First-principles data

Task: estimate the LAK on r²SCAN geometries result for an In atom (with a share of the trapped electrons; neighbours O at 2.03, 2.16 and 2.19 Å; nearest metal Zn at 2.69 Å; 1.64 Å from the defect) at an O vacancy with one H 3.5 Å away (charge -1; as H on metal; the missing O was bonded to 2 In and 1 Zn; the metals nearest to the vacant site are In at 1.6 Å, Zn at 1.7 Å, Zn at 1.8 Å, In at 3.6 Å and Zn at 4.0 Å) in amorphous oxide with a metal composition of In:Ga:Zn = 2:1:2 (remark: such values missed their lab check, which had only other elements; a learned potential made the glass; metals trap two of the electrons, and in HSE06 such forms are almost never as stable as charge +1).
Answer: ¹¹⁵In NMR quadrupolar coupling parameter C_Q -358 MHz and asymmetry ηQ of the quadrupole coupling tensor 0.54

Q: What does HSE06 on r²SCAN geometries give for an In atom (bonded to 5 O; to 6 O without the defect; 3.87 Å from the defect) at an O vacancy holding one H (charge -1; as H on metal; the missing O was bonded to 1 In, 1 Ga and 2 Zn; nearest metals Ga at 1.8 Å, Zn at 2.1 Å, In at 2.4 Å, Zn at 2.7 Å and Ga at 3.2 Å) in amorphous oxide with a metal composition of In:Ga:Zn = 3:2:1 (remark: such values missed their lab check, which had only other elements; a learned potential made the glass; it may ionize in a larger cell; metals trap two of the electrons, and in HSE06 such forms are almost never as stable as charge +1)?
A: The ¹¹⁵In NMR quadrupolar coupling parameter C_Q is 213 MHz.

Task: estimate the LAK on r²SCAN geometries result for an In atom (bonded to 6 O; 3.57 Å from the defect) at an O vacancy holding one H (charge +1; as H on metal; the missing O was bonded to 2 In, 1 Ga and 1 Zn; nearest metals Ga at 1.6 Å, Zn at 2.1 Å, In at 2.4 Å, In at 2.5 Å and Ga at 3.2 Å) in amorphous oxide with a metal composition of In:Ga:Zn = 4:1:1 (remark: such values missed their lab check, which had only other elements; a learned potential made the glass).
Answer: ¹¹⁵In NMR quadrupolar coupling parameter C_Q -161 MHz

Q: What does HSE06 on r²SCAN geometries give for an In atom (bonded to 5 O; 3.06 Å from the defect) at interstitial H (charge -1; as H on metal; nearest metals Zn at 1.6 Å, Ga at 1.8 Å, In at 3.1 Å, In at 3.3 Å and In at 3.3 Å) in amorphous In-Ga-Zn oxide (In:Ga:Zn = 3:1:1) (remark: such values missed their lab check, which had only other elements; a learned potential made the glass; usually not the lowest form at this charge)?
A: The ¹¹⁵In NMR quadrupolar coupling parameter C_Q is 244 MHz.

Task: estimate the DFT-r2SCAN result for an In atom (bonded to 6 O; 3.99 Å from the defect) at an O vacancy holding one H (charge +1; as H on metal; the missing O was bonded to 3 In and 1 Zn; nearest metals In at 2.0 Å, In at 2.3 Å, Zn at 2.6 Å, In at 2.7 Å and In at 3.6 Å) in amorphous oxide of In and Zn in the atomic ratio 1:3 (remark: such values missed their lab check, which had only other elements; a learned potential made the glass).
Answer: ¹¹⁵In NMR quadrupolar coupling parameter C_Q -193 MHz and asymmetry ηQ of the quadrupole coupling tensor 0.61

Task: estimate the DFT-r2SCAN result for an In atom (bonded to 6 O; 3.77 Å from the defect) at an O vacancy with one H 4.4 Å away (charge +1; as H on metal; the missing O was bonded to 2 Ga and 1 Zn; the metals nearest to the vacant site are Ga at 1.8 Å, Ga at 2.0 Å, Zn at 2.7 Å, Zn at 2.9 Å and Zn at 3.2 Å) in amorphous InGaZnO4 (cooled at 3 K/ps) (remark: such values missed their lab check, which had only other elements; a learned potential made the glass).
Answer: ¹¹⁵In NMR quadrupolar coupling parameter C_Q -200 MHz and asymmetry ηQ of the quadrupole coupling tensor 0.67

Q: What does LAK on r²SCAN geometries give for an In atom (bonded to 5 O; 3.84 Å from the defect) at interstitial H (charge +1; as a hydroxyl; nearest metals In at 2.3 Å, Ga at 2.4 Å, Ga at 2.7 Å, In at 3.0 Å and In at 3.2 Å) in amorphous oxide of In and Ga in the atomic ratio 2:1 (remark: such values missed their lab check, which had only other elements; a learned potential made the glass)?
A: The ¹¹⁵In NMR quadrupolar coupling parameter C_Q is 264 MHz.

Task: estimate the r²SCAN with semicore states result for an In atom (bonded to 5 O at 2.08 to 2.25 Å) in amorphous oxide of In and Ga in the atomic ratio 3:1 (non-defective cell, melt-quench realization 7) (remark: such values missed their lab check, which had only other elements; a learned potential made the glass).
Answer: ¹¹⁵In NMR quadrupolar coupling parameter C_Q 346 MHz

Task: estimate the r²SCAN with semicore states result for an In atom (bonded to 5 O at 2.09 to 2.18 Å) in amorphous oxide of In and Ga in the atomic ratio 1:2 (non-defective cell, melt-quench realization 5) (remark: such values missed their lab check, which had only other elements; a learned potential made the glass).
Answer: ¹¹⁵In NMR quadrupolar coupling parameter C_Q 198 MHz

Q: What does DFT-r2SCAN give for an In atom (bonded to 5 O; to 6 O without the defect; 2.47 Å from the defect) at an O vacancy holding one H (charge +1; as H on metal; the missing O was bonded to 2 In and 1 Zn; nearest metals Zn at 1.9 Å, In at 2.2 Å, In at 2.5 Å, Zn at 3.2 Å and In at 3.2 Å) in amorphous In-Zn oxide (In:Zn = 5:1) (remark: such values missed their lab check, which had only other elements; a learned potential made the glass)?
A: The ¹¹⁵In NMR quadrupolar coupling parameter C_Q is -276 MHz and the asymmetry ηQ of the quadrupole coupling tensor is 0.76.

Task: estimate the HSE06 on r²SCAN geometries result for an In atom (bonded to 5 O; to 6 O without the defect; 2.57 Å from the defect) at an O vacancy (charge 0; the missing O was bonded to 4 In; nearest metals In at 1.5 Å, In at 1.9 Å, In at 2.4 Å, In at 2.6 Å and In at 3.7 Å) in amorphous oxide with a metal composition of In:Ga:Zn = 10:1:1 (remark: such values missed their lab check, which had only other elements; a learned potential made the glass; includes a lasting rearrangement of the glass).
Answer: ¹¹⁵In NMR quadrupolar coupling parameter C_Q -318 MHz

Q: What does DFT-r2SCAN give for an In atom (bonded to 5 O; 3.53 Å from the defect) at an O vacancy (charge +2; the missing O was bonded to 3 In and 1 Zn; nearest metals Zn at 2.2 Å, In at 2.4 Å, In at 2.5 Å, In at 2.6 Å and In at 3.0 Å) in amorphous In-Ga-Zn oxide (In:Ga:Zn = 5:1:3) (remark: such values missed their lab check, which had only other elements; a learned potential made the glass)?
A: The ¹¹⁵In NMR quadrupolar coupling parameter C_Q is 156 MHz and the asymmetry ηQ of the quadrupole coupling tensor is 0.04.

Q: What does DFT-r2SCAN give for an In atom (bonded to 6 O; 3.55 Å from the defect) at an O vacancy with one H 2.0 Å away (charge -1; as H on metal; the missing O was bonded to 1 In, 1 Ga and 1 Zn; the metals nearest to the vacant site are Zn at 1.6 Å, Ga at 1.7 Å, In at 2.3 Å, Zn at 3.4 Å and In at 3.4 Å) in amorphous oxide with a metal composition of In:Ga:Zn = 5:1:6 (remark: such values missed their lab check, which had only other elements; a learned potential made the glass; it may ionize in a larger cell; metals trap two of the electrons, and in HSE06 such forms are almost never as stable as charge +1)?
A: The ¹¹⁵In NMR quadrupolar coupling parameter C_Q is -301 MHz and the asymmetry ηQ of the quadrupole coupling tensor is 0.77.

Q: What does HSE06 on r²SCAN geometries give for an In atom (bonded to 4 O; to 5 O without the defect; 2.44 Å from the defect) at an O vacancy holding one H (charge +1; as H on metal; the missing O was bonded to 2 In and 2 Ga; nearest metals Ga at 1.9 Å, Ga at 2.2 Å, In at 2.4 Å, In at 2.4 Å and Zn at 3.5 Å) in amorphous oxide with a metal composition of In:Ga:Zn = 2:3:1 (remark: such values missed their lab check, which had only other elements; a learned potential made the glass)?
A: The ¹¹⁵In NMR quadrupolar coupling parameter C_Q is 424 MHz.

Q: What does HSE06 on r²SCAN geometries give for an In atom (bonded to 5 O and 1 H; to 6 O without the defect; 2.03 Å from the defect) at an O vacancy holding one H (charge +1; as H on metal; the missing O was bonded to 2 In and 1 Ga; nearest metals In at 2.1 Å, In at 2.3 Å, Ga at 2.7 Å, Zn at 3.0 Å and Ga at 3.2 Å) in amorphous In-Ga-Zn oxide (In:Ga:Zn = 2:1:3) (remark: such values missed their lab check, which had only other elements; a learned potential made the glass; includes a lasting rearrangement of the glass; the sign means little, as η is near 1)?
A: The ¹¹⁵In NMR quadrupolar coupling parameter C_Q is -211 MHz.

Task: estimate the LAK on r²SCAN geometries result for an In atom (bonded to 5 O at 2.07 to 2.16 Å) in amorphous oxide of In and Zn in the atomic ratio 2:1 (non-defective cell, melt-quench realization 4) (remark: such values missed their lab check, which had only other elements; a learned potential made the glass).
Answer: ¹¹⁵In NMR quadrupolar coupling parameter C_Q 187 MHz

Q: What does HSE06 on r²SCAN geometries give for an In atom (neighbours O at 2.07, 2.18, 2.18, 2.29 and 2.31 Å; H at 1.91 Å; nearest metal In at 3.16 Å; 1.91 Å from the defect) at an O vacancy holding two H (charge 0; as two H on metals; the missing O was bonded to 4 In; nearest metals In at 2.1 Å, In at 2.2 Å, In at 2.4 Å, In at 2.9 Å and In at 3.9 Å) in amorphous In2O3 (remark: such values missed their lab check, which had only other elements; a learned potential made the glass)?
A: The ¹¹⁵In NMR quadrupolar coupling parameter C_Q is -237 MHz and the asymmetry ηQ of the quadrupole coupling tensor is 0.88.

Task: estimate the DFT-r2SCAN result for an In atom (with a share of the trapped electrons; neighbours O at 2.25, 2.26, 2.29 and 2.61 Å; nearest metal Ga at 2.73 Å; 2.8 Å from the defect) at interstitial H (charge -1; as a hydroxyl; nearest metals Ga at 2.5 Å, Ga at 2.5 Å, Ga at 2.8 Å, In at 2.8 Å and In at 3.0 Å) in amorphous oxide with a metal composition of In:Ga:Zn = 1:2:1 (remark: such values missed their lab check, which had only other elements; a learned potential made the glass; it may ionize in a larger cell; metals trap two of the electrons, and in HSE06 such forms are almost never as stable as charge +1; includes a lasting rearrangement of the glass).
Answer: ¹¹⁵In NMR quadrupolar coupling parameter C_Q -318 MHz and asymmetry ηQ of the quadrupole coupling tensor 0.79

Q: What does HSE06 on r²SCAN geometries give for an In atom (bonded to 5 O and 1 H; to 5 O without the defect; 1.94 Å from the defect) at an O vacancy with one H 3.4 Å away (charge -1; as H on metal; the missing O was bonded to 3 In and 1 Ga; the metals nearest to the vacant site are In at 1.5 Å, In at 2.0 Å, Ga at 2.2 Å, In at 3.3 Å and Ga at 3.6 Å) in amorphous oxide of In and Ga in the atomic ratio 1:1 (remark: such values missed their lab check, which had only other elements; a learned potential made the glass; metals trap two of the electrons, and in HSE06 such forms are almost never as stable as charge +1)?
A: The ¹¹⁵In NMR quadrupolar coupling parameter C_Q is 347 MHz.

Task: estimate the DFT-r2SCAN result for an In atom (bonded to 5 O; to 6 O without the defect; 3.07 Å from the defect) at an O vacancy (charge 0; the missing O was bonded to 2 In and 2 Zn; nearest metals In at 1.5 Å, Zn at 1.8 Å, Zn at 2.2 Å, Ga at 3.0 Å and In at 3.1 Å) in amorphous In-Ga-Zn oxide (In:Ga:Zn = 1:1:4) (remark: such values missed their lab check, which had only other elements; a learned potential made the glass).
Answer: ¹¹⁵In NMR quadrupolar coupling parameter C_Q 222 MHz and asymmetry ηQ of the quadrupole coupling tensor 0.53

Task: estimate the LAK on r²SCAN geometries result for an In atom (bonded to 6 O; to 5 O without the defect; 3.42 Å from the defect) at an O vacancy (charge +2; the missing O was bonded to 1 In and 3 Zn; nearest metals Zn at 2.3 Å, In at 2.4 Å, Zn at 2.8 Å, Zn at 2.9 Å and Zn at 3.0 Å) in amorphous In-Zn oxide (In:Zn = 1:2) (remark: such values missed their lab check, which had only other elements; a learned potential made the glass; the sign means little, as η is near 1).
Answer: ¹¹⁵In NMR quadrupolar coupling parameter C_Q -279 MHz

Task: estimate the DFT-r2SCAN result for an In atom (bonded to 5 O; 2.82 Å from the defect) at two interstitial H from a split H2 (charge 0; as one H on metal and a hydroxyl; the metals nearest to either H are Zn at 1.6 Å, Zn at 2.5 Å, In at 2.6 Å, In at 2.6 Å and In at 2.8 Å) in amorphous oxide with a metal composition of In:Ga:Zn = 1:1:2 (remark: such values missed their lab check, which had only other elements; a learned potential made the glass).
Answer: ¹¹⁵In NMR quadrupolar coupling parameter C_Q -141 MHz and asymmetry ηQ of the quadrupole coupling tensor 0.65

Task: estimate the HSE06 on r²SCAN geometries result for an In atom (bonded to 5 O; 2.79 Å from the defect) at interstitial H (charge -1; as H on metal; nearest metals In at 1.8 Å, Zn at 2.7 Å, In at 2.8 Å, Zn at 2.9 Å and Zn at 2.9 Å) in amorphous oxide of In and Zn in the atomic ratio 1:5 (remark: such values missed their lab check, which had only other elements; a learned potential made the glass; usually not the lowest form at this charge; includes a lasting rearrangement of the glass).
Answer: ¹¹⁵In NMR quadrupolar coupling parameter C_Q -163 MHz